DFT results

When C₂₄H₁₂B₂N₄O₄ (P1̄, #2) is calculated with r2SCAN, the r2SCAN E_g w/o SOC is 0.86 eV.
We ran r2SCAN on CsGeI₆Y (P312, #149) and found that its r2SCAN E_g w/o SOC is 3.28 eV.
We ran r2SCAN on C₁₂H₁₂CdCl₂N₄ (P1̄, #2) and found that its r2SCAN E_g w/o SOC is 3.78 eV.
When H₅KO₈P₂ (P2₁/c, #14) is calculated with r2SCAN, the r2SCAN E_g w/o SOC is 6.38 eV.
We ran r2SCAN on AuSbSe (Pc, #7) and found that its r2SCAN E_g w/o SOC is 0.48 eV.
When Ba₅F₂N₄Ti (Amm2, #38) is calculated with r2SCAN, the r2SCAN E_g w/o SOC is 1.03 eV.
We ran r2SCAN on Ag₅Br₂Cl₄Li (Amm2, #38) and found that its r2SCAN E_g w/o SOC is 1.70 eV.
We ran r2SCAN on C5H5ON3 (P-1) and found that its r2SCAN E_g w/o SOC is 2.51 eV.